Task: estimate the PET-OMAD-S (machine-learned potential) result for Ba₂Ag₂HfSe₄S (Cm).
Answer: volume 25.2 Å^3/atom

Q: What does TPSSh give for Pb₅Cd₂Se₂Te₅ (R3m)?
A: The calculated smallest valence-to-conduction band gap at the same k-point is 1.084 eV.